Simulation summary

Crystal & Space group & Case & Theory & Result \\
\hline
BaSrLaTaO₆ & Cm, #8 & - & GW (G0W0@r2SCAN) & calculated lowest direct bandgap 5.490 eV; median ħω of optical transitions 9.918 eV \\
C17H22B10 & P-1 & at 1 GPa & DD-RSH-CAM & calculated lowest direct bandgap 3.698 eV \\
Pb₃Be₃S₂Se₄ & Cm, #8 & - & HSE06 & calculated lowest direct bandgap 2.036 eV; median ħω of optical transitions 5.217 eV \\
ZrPt₂S₄Te₂ & C2/m, #12 & - & LDA & calculated lowest direct bandgap 0.231 eV \\
barium aluminum niobate (Ba₂AlNbO₆) & Fm-3m, #225 & +2% biaxial strain in (111), no Poisson relaxation & GGA-PBEsol & calculated lowest direct bandgap 2.936 eV \\
In5Ga3Se7S & P3m1 & at 1 GPa & HSE06+D3 & calculated lowest direct bandgap 1.286 eV \\
Y2Zr2S7 & Fd-3m & - & MS0 & calculated lowest direct bandgap 1.287 eV \\
Mg₃Al₂P₄ & C2/c, #15 & pressure: 6 GPa & r²SCAN & calculated lowest direct bandgap 1.760 eV \\
ordered In₀.₇₅Al₀.₂₅P₀.₇₅As₀.₂₅ & P3m1, #156 & ε_biax = -0.75% in the (0001) plane & r²SCAN & calculated lowest direct bandgap 1.062 eV \\
YTlSe2 & R-3m & - & r²SCAN & calculated lowest direct bandgap 2.447 eV \\
CaGe₄O₉ & C2, #5 & ε_biax = +0.5% in the (010) plane & GW (G0W0@r2SCAN) & calculated lowest direct bandgap 5.749 eV \\
C₆H₉GaF₃NO & P2₁/c, #14 & - & r2SCAN+D3(BJ) & calculated lowest direct bandgap 3.995 eV \\